Crystal; Symmetry; Functional; Calculated energy by which the lowest direct gap exceeds the band gap with the DD-RSH-CAM functional [eV]
CaNaBr₃; No. 148; DD-RSH-CAM with spin-orbit coupling; 0.00
ZnBa₂P₂; No. 72; DD-RSH-CAM with spin-orbit coupling; 0.13